DFT results

subsurface O_i in CoSi2(111) (Si termination) (2.0 O atoms/nm², most stable site up to 2.58 Å deep) was studied in rev-vdW-DF2, where its largest atomic displacement in the host lattice equals 0.67 Å and its energy cost of distorting the host lattice equals 1.77 eV. C adsorbed on Ru(10-10) (1.4 C atoms/nm², most stable site) was studied in rev-vdW-DF2, where its largest atomic displacement in the host lattice equals 0.11 Å and its energy cost of distorting the host lattice equals 0.20 eV.